{"formula": "wurtzite GaN with Zn on 8.33% of the cation sites and Ti on 8.33% of the cation sites", "case": "stress-free, one quasi-random Ga40Zn4Ti4N48 cell", "xc": "r2SCAN meta-GGA", "remark": "not checked against measurements", "piezoelectrically stiffened longitudinal sound velocity along the c axis [km/s]": 7.81}
{"formula": "hydroxylated α-cristobalite SiO₂(101) (single silanols, 4.9 OH/nm²)", "case": "C atom (in a molecule with no bond to the surface; bonded to H, 2 C and Ru; C-C 1.44 to 1.52 Å, C-Ru 2.16 Å; one of 4 alike) of intact adsorbed (benzene)(1,3-cyclohexadiene)ruthenium, coverage 0.61 per nm²", "xc": "r²SCAN ΔSCF on r²SCAN+rVV10 geometries", "remark": "its lab check passed, but had no case like this", "carbon 1s ionisation energy referred to the adsorbate-free surface's vacuum level after calibration against a single measured line [eV]": 289.36}